Within r2SCAN+U, NbVF6 [#2] is found to have a net spin moment of 0.5 μ_B/atom. Within r2SCAN+U, Sr2NiO4 [#227] is found to have a fractional change in magnetic moment per fractional change in volume of 0.05 and an incompressibility K of 103 GPa. Within r2SCAN meta-GGA, C15b ZrCu5 is found to have a bulk modulus B_0 of 156 GPa. La2Mg4PdCu [#38] was studied in r2SCAN meta-GGA, where its Cu 3d electron count per atom (filled states) equals 9.8 and its mean energy of the filled copper 3d states measured from the Fermi level equals -3.25 eV. Within r2SCAN meta-GGA, Ba3Ag4Sn2 [#12] is found to have a Ba-5d N(E_F) per eV per Ba atom of 0.39, an Ag-4d N(E_F) per eV per Ag atom of 0.044, a Sn-5s N(E_F) per eV per Sn atom of 0.025 and a Sn-5p N(E_F) per eV per Sn atom of 1.02. AgBiF5 [#15] was studied in r2SCAN meta-GGA, where its mean atomic volume equals 18 Å^3/atom. CuNiMnSe4 [#74] was studied in r2SCAN meta-GGA, where its ρλ along the worst axis equals 28.7 ×10⁻¹⁶ Ω m² and its spin polarization P of the electric current equals 90 %. Within r2SCAN meta-GGA, BaRu2C2 [#70] is found to have a Ba 5p electron count per atom (filled states) of 5.9, a mean energy of the filled barium 5p states measured from the Fermi level of -13.33 eV, a Ru 4d electron count per atom (filled states) of 7.2, a mean energy of the filled ruthenium 4d states measured from the Fermi level of -3.24 eV, a C 2p electron count per atom (filled states) of 3.2 and a mean energy of the filled carbon 2p states measured from the Fermi level of -4.56 eV. Within r2SCAN meta-GGA, Zr3ZnIn [#11] is found to have a zz component of the Zn electric-field-gradient tensor in its principal axis system of 3.07 ×10²¹ V/m², an EFG asymmetry parameter η at the Zn site of 0.19, a size of the Zn NMR quadrupolar coupling C_Q of 9.04 MHz, a highest-frequency Zn NQR line of 2.69 MHz, a zz component of the In electric-field-gradient tensor in its principal axis system of 8.53 ×10²¹ V/m² and an EFG asymmetry parameter η at the In site of 0.40. BaPt2Sb [R-3m] was studied in r2SCAN+rVV10 (remark: metallic, and in good metals electrons carry most of the heat), where its bulk-to-shear modulus ratio equals 2.79, its speed of sound (longitudinal) equals 3.29 km/s, its S-wave velocity V_S equals 1.62 km/s, its average sound velocity equals 1.82 km/s, its T_D equals 185 K and its minimum lattice thermal conductivity equals 0.42 W/m-K. Within r2SCAN meta-GGA, PdCu4Au3 [Pmma] is found to have an interband part of Im ε(ω) at a photon energy of 0.5 eV of 49, an interband part of Im ε(ω) at a photon energy of 0.75 eV of 27, an interband part of Im ε(ω) at a photon energy of 1 eV of 22, an interband part of Im ε(ω) at a photon energy of 1.25 eV of 17, an interband part of Im ε(ω) at a photon energy of 1.5 eV of 14 and an interband part of Im ε(ω) at a photon energy of 2 eV of 12. ScHfP2 [#141] was studied in r2SCAN meta-GGA, where its bulk modulus B_0 equals 127 GPa.